Calculated properties

MoO2I2 on H/Mo(321) at an H precoverage of 10.8 atoms/nm², 1.11 nm² surface supercell by rev-vdW-DF2 (remark: the layer rearranges into a higher form than its reference, and a lower one may exist; it may split as it lands) -> net atoms-in-molecules (AIM) charge of the adsorbate -1.88 e, change in surface work function after adsorption -0.42 eV, maximum harmonic vibrational wavenumber of the adsorbate 520 cm⁻¹
CF3C(O)2CHC(CF3)O_ads on rhodium (100) by rev-vdW-DF2 -> net atoms-in-molecules (AIM) charge of the adsorbate -1.49 e, work function change upon adsorption at one adsorbate per 1.82 nm² 0.39 eV, maximum harmonic vibrational wavenumber of the adsorbate 3027 cm⁻¹
Ir(Me-amd)(CO)2 adsorbed on Ir(111) precovered with 6.2 CN per nm², 1.61 nm² cell, Me-amd: N,N'-dimethylacetamidinate by rev-vdW-DF2 (remark: the layer rearranges into a higher form than its reference, and a lower one may exist; the search may have missed a lower arrangement of the layer) -> net atoms-in-molecules (AIM) charge of the adsorbate 1.40 e, change in surface work function after adsorption -1.62 eV, maximum harmonic vibrational wavenumber of the adsorbate 3059 cm⁻¹
CHCHCCHCHCC* on Al-terminated NiAl(100) by rev-vdW-DF2 -> net atoms-in-molecules (AIM) charge of the adsorbate -4.71 e, work function change upon adsorption at one adsorbate per 1.0 nm² -0.22 eV, maximum harmonic vibrational wavenumber of the adsorbate 2983 cm⁻¹